Computed values

Calculations on a complex of a Mg dopant on a Si site and a S dopant on an O site in α-quartz SiO2 (P3221) (charge -1, spin 1/2, about C1 symmetry, nucleus: Si with 3 O at 1.61 Å and 1 S at 2.08 Å, 2.08 Å from the atom with the most spin) with hybrid DFT (HSE06) (remark: the isotropic part lacks core polarization) yield a ²⁹Si a_iso of 25.9 MHz and an A_dip(²⁹Si) (A∥ = A_iso + 2A_dip) of -1.37 MHz. With PBEsol on HSE06 geometries, we obtain for a complex of a F dopant on an O site and a La dopant on a Zr site in zircon-type ZrSiO4 (charge +1, spin 1/2, about C1 symmetry, nucleus: Si with 4 O at 1.61 to 1.66 Å, 2.87 Å from the atom with the most spin) (remark: the defect's images may have set the spin's place; the isotropic part lacks core polarization) a ²⁹Si a_iso of 11.2 MHz and an A_dip(²⁹Si) (A∥ = A_iso + 2A_dip) of -0.47 MHz. With PBEsol on HSE06 geometries, we obtain for a complex of a C antisite on the Si site and a vanadium dopant on a Si site in 4H-SiC (P63mc) (4H polytype, charge -1, spin 1, on the quasi-cubic site of Si and the quasi-cubic site of Si, about C1 symmetry, nucleus: Si with 4 C at 1.85 to 1.90 Å, 3.03 Å from the atom with the most spin) (remark: the isotropic part lacks core polarization) a ²⁹Si a_iso of -21.6 MHz and an A_dip(²⁹Si) (A∥ = A_iso + 2A_dip) of -0.61 MHz. Calculations on a complex of a substitutional S dopant and a substitutional Zn dopant in diamond cubic Si (charge +1, spin 1/2, about Cs symmetry, nucleus: Si with 3 Si at 2.33 to 2.35 Å and 1 Zn at 2.34 Å, 3.97 Å from the atom with the most spin) with DD-PBE0 on HSE06 geometries (remark: probably depends on the cell's size; rough, as it's sensitive to the k-mesh; the isotropic part lacks core polarization) yield a ²⁹Si a_iso of 8.19 MHz and an A_dip(²⁹Si) (A∥ = A_iso + 2A_dip) of -1.35 MHz. Calculations on Nb on Si's site in β-Si3N4 (P63/m) (charge 0, spin 1/2, about Cs symmetry, nucleus: Si with 4 N at 1.69 to 1.77 Å, 2.97 Å from the atom with the most spin) with PBEsol on HSE06 geometries (remark: the isotropic part lacks core polarization) yield a ²⁹Si a_iso of -47.0 MHz and an A_dip(²⁹Si) (A∥ = A_iso + 2A_dip) of -1.32 MHz. Calculations on Co on Si's site in Si2N2O (Cmc21) (charge +1, spin 3, about C1 symmetry, nucleus: Si with 1 O at 1.61 Å and 3 N at 1.71 to 1.75 Å, 3.09 Å from the atom with the most spin) with r2SCAN on HSE06 geometries (remark: the isotropic part lacks core polarization) yield a ²⁹Si a_iso of 2.63 MHz and an A_dip(²⁹Si) (A∥ = A_iso + 2A_dip) of -0.36 MHz. Calculations on a Ni dopant on a Si site in zinc-blende Si0.5Ge0.5 (an ordered alloy, charge +1, spin 1/2, about C3v symmetry, nucleus: Si with 4 Ge at 2.40 to 2.41 Å, 3.91 Å from the atom with the most spin, mean of 3 alike) with PBEsol on HSE06 geometries (remark: sensitive to the k-mesh; rough, as it's sensitive to the k-mesh; the isotropic part lacks core polarization) yield a ²⁹Si a_iso of -7.01 MHz and an A_dip(²⁹Si) (A∥ = A_iso + 2A_dip) of -1.93 MHz.